Simulation summary

| Formula | Space group | System | Functional | Remark | Result | experiment |
|---|---|---|---|---|---|---|
| rock-salt BiY (110) | - | film 11.0 angstroms in thickness | PET-OMat-S (machine-learned potential) | - | E_surf 0.91 J m-2 | - |
| rock-salt AgCl | No. 225 | - | PET-MAD-S 1.6 (machine-learned potential) | - | formation energy -0.64 eV per atom | formation enthalpy = -126 kJ/mol (NaCl type) |
| PtAgCuIn | Pmmm | Zn substituting for Pt, 12.5% Zn | r2SCAN | - | unit-cell parameter a 3.947 Å; length of lattice vector b 3.927 Å; lattice parameter c 4.173 Å; average distance from the dopant site to its 12 nearest neighbors 2.842 Å; change in cell volume per atom 0.253 % | - |
| Ga2TeSe | No. 164 | neutral Te vacancy, pure-element reservoirs, 32-atom supercell | PBE+D3 | doubtful: it includes the strain energy of another functional's geometry | E_form 2.12 eV | - |